| Formula | Space group | System | Method | Largest lasting moment of a d shell in the paramagnet [μB] | Largest instantaneous moment of a d shell [μB] | Mass enhancement of the quasiparticles |
|---|---|---|---|---|---|---|
| TiGe | Cmmm | - | PBEsol+DMFT | 0.120 | 1.603 | 1.170 |
| Mo2VSe2Te4 | P3m1 | +2% biaxial strain in the (0001) plane | PBEsol+DMFT | 0.798 | 1.950 | 1.701 |
| TiPdAu | I4mm | [110] axis strained uniaxially by -2% | PBEsol+DMFT | 0.131 | 1.609 | 1.164 |
| CrMn2AlB4 | Pmmm | - | PBEsol+DMFT | 0.602 | 1.934 | 1.619 |
| WRh | Amm2 | lattice parameters set to CrRh values | PBEsol+DMFT | 0.040 | 1.260 | 1.031 |
| WIr3Ni4 | I4/mmm | - | PBEsol+DMFT | 0.062 | 1.054 | 1.165 |
| Pt4Ni5 | I4/mmm | - | PBEsol+DMFT | 0.352 | 1.061 | 1.753 |
| RhSn4 | P3121 | -1% biaxial strain in the (11-20) plane | PBEsol+DMFT | 0.000 | 1.149 | 1.020 |